| Crystal | Space group | Theory | Mean electron mass [m_e] |
|---|---|---|---|
| KCu3Se2 | P-3m1 | HLE17 | 0.77 |
| BeAu2Br4 | I-42m | SCAN+rVV10 | 0.24 |